Computed values

formula	symmetry	system	theory	remark	mean density of states in a window of roughly ±0.4 eV centred on E_F [states/eV per atom]
orthorhombic Ti-Nb-W-Ru compound TiNbWRu	Pmmm	-	LDA	-	0.629
2H-NbS2	P63/mmc	Bi substituting for S, 1 in 16	vdW-DF-cx	doubtful: the cells may differ in a second way, such as a distortion that only some of them made, so their differences needn't come from the stated change	0.656
delta-Al3Ni2	P-3m1	-	HSE12	-	0.198
monoclinic calcium silver zinc fluoride CaAg2ZnF8	C2/m	-	HSE06	-	0.379
tetragonal Zr-Nb-Pt compound Zr2NbPt9	P4/mmm	neutral carbon interstitial, 24-site supercell	HSE06	doubtful: the average over energy may be far from the value at the Fermi level itself, and can even change the other way	0.294
hexagonal Hf4GeC2P	P-6m2	boron replacing carbon, 1 out of 8	r2SCAN+SOC	-	0.292
Pd7BiAs2	Fmmm	neutral Pd vacancy (10-fold site), 30-atom cell	r2SCAN	-	0.456
triclinic hafnium titanium nitride HfTi5N5	P-1	oxygen replacing nitrogen (site 1 of 3), 1 out of 15	GAM	-	0.502